Simulation summary

With vdW-DF-C09, we obtain for ScY$_2$Zn$_8$In (Pmm2) a volume of 18 Å³ per atom.

With r2SCAN meta-GGA, we obtain for Ni8GeSi7 (Pm) (+1.5% uniaxial strain along [100]) a volume of 12 Å³ per atom.